At the r2SCAN ΔSCF on r2SCAN+rVV10 geometries level, a surface Ti atom (bonded to 5 N, and to S of the adsorbate; 0.1 Å below the adsorbate-free surface's top heavy atom) beside intact adsorbed EtSH on clean TiN(100) surface (coverage 0.86 per nm²) (remark: its lab check passed, but had no case like this) shows a Ti 2p3/2 binding energy shift relative to the substrate peak of 0.08 eV, a Ti 2p3/2 initial-state shift vs. the substrate line of 0.15 eV and a final-state component of the Ti 2p3/2 CLS (referenced to the substrate line) of -0.07 eV.

At the RPBE ΔSCF on r2SCAN+rVV10 geometries level, a surface Ti atom (bonded to 8 Si, and to Br of the adsorbate; level with the adsorbate-free surface's top heavy atom) beside intact adsorbed HBr on bare C54-TiSi2(001) (coverage 0.64 per nm²) (remark: its lab check passed, but had no case like this; the thin slab distorts; the surface is metastable, as it has a lower form; at best metastable, as a reacted form is lower) shows a Ti 2p3/2 binding energy shift relative to the substrate peak of 0.47 eV.